Benchmark for SrBr2·H2O (Pnma)

Formation energy
- calculated, r2SCAN meta-GGA: -1.769 eV/atom
- calculated, r²SCAN+rVV10: -1.792 eV/atom
- expt.: -246.2 kcal/mol for SrBr2(H2O)1, or -1.779 eV/atom (formation enthalpy, single crystal, 298 K)
- expt.: -1031.4 kJ/mol for SrBr2(H2O)1, or -1.7816 eV/atom (formation enthalpy, 298 K)